We ran PBEsol on HSE06 geometries on Mn on the Ga site in InGaZnO4 in P2/m, No. 10 (Ga and Zn ordered in rows, charge +2, spin 1, about Cs symmetry, nucleus: Mn with 5 O at 1.67 to 2.09 Å, part of the defect and with the most spin) (remark: transition-metal guests' couplings missed their lab check; the orbital term is left out, and may be large) and found that its isotropic part of the manganese-55 hyperfine interaction is -103 MHz and its dipolar part T of the ⁵⁵Mn hyperfine interaction (A∥ = a_iso + 2T) is 49.4 MHz. We ran r2SCAN on V_O defect in amorphous Ga-Zn oxide, Ga/Zn = 5/1 (remark: a learned potential made the glass; probably too shallow; leaves out levels buried in the valence band) and found that its std. dev. over sites of the occupied defect KS level, charge 0 is 0.29 eV. We ran r2SCAN+rVV10 on the reaction N2(g) → N2* (addition to dangling bonds; one N atom bonds to each site) at an atom of a step's edge and the lower terrace's nearest (bare C and bare Si) on otherwise hydrogen-terminated 4H-SiC(0001) surface with steps one bilayer high (periodic surface cell, 2.62 nm²) (remark: not checked against measurements; one of the step's bonds has already formed) and found that its E_ads of the unreacted molecule (negative = bound) is -0.54 eV. We ran RPBE on r2SCAN geometries on Co impurity in Nb in Im-3m, No. 229 (remark: the same calculation in r2SCAN missed its lab check on differences between solutes) and found that its equilibrium activation enthalpy of vacancy-assisted diffusion, with its most stable site as the zero of energy is 3.71 eV.